Tl3VO4 in No. 217 / HSE06 with spin-orbit coupling where it matters, at 300 K / density of states effective mass of holes calculated with the HSE06 hybrid functional: 9.20 mₑ